First-principles data

formula, symmetry, case, functional, remark, theoretical band gap [eV], experimental value
ScZrSnN, "P3̄m1, trigonal", -, DFT (r2SCAN), -, 0.00, -
Zn₄S₂SeTe, "P4̄m2, tetragonal", -, DD-r2SCANH+SOC, -, 2.32, -
InGaNAs, "P3m1, trigonal", -, rSCAN, -, 0.00, -
FeBe₃, "P4/mmm, tetragonal", "ε_[110] = +1.6%, uniaxial", PBEsol+DMFT, not the ground state, 0.00, -
Ba2YSbO6, R-3, on the lattice of Ba2BiSbO6, PBEsol0, -, 5.85, -
Ti₂IrRh, "Fm3̄m, cubic", -, DFT (r2SCAN), -, 0.00, -
Ca₃ZnN₂O, "P4/mmm, tetragonal", -, hybrid DFT (HSE06), -, 1.47, -
wurtzite aluminum nitride, -, under +1.5% shear between [0001] and [11̄00], hybrid DFT (HSE06), -, 5.63, "unstrained AlN (wurtzite, P63mc): band gap = 6.0 eV (300 K)"
2H-SiC, P63mc, -, DFT-LDA, -, 2.14, band gap = 3.2 eV (2H)
B3N2As, I-4m2, +2.25% uniaxial strain along [110], GFN1-xTB (tight binding), -, 3.10, -
rutile lead dioxide, -, -, r2SCAN+rVV10, -, 0.00, optical gap = 1.7 eV (β)
AlO (aluminum monoxide), "I4/mmm, tetragonal", -, DFT (r2SCAN), -, 3.00, -